According to CCSD(T)//ωB97X-D3(BJ), the gas-phase dissociative ionization e⁻ + FeMe2 → FeMe + CH3⁺ + 2 e⁻ (remark: not checked against measurements; spin-contaminated) has a minimum energy thermochemically required for the reaction at 0 K of 12.56 eV.